formula & symmetry & theory & volume [Å³ per atom] \\
\hline
BiTeTl3 & P2_1/m, monoclinic & DFT (r2SCAN) & 36 \\
BiTeY & P4/nmm, tetragonal & r²SCAN+rVV10 & 30 \\
PuSbTe & P4/nmm, tetragonal & DFT (r2SCAN) & 29 \\
CdSe5Zn4 & I-4, tetragonal & HSEsol & 23 \\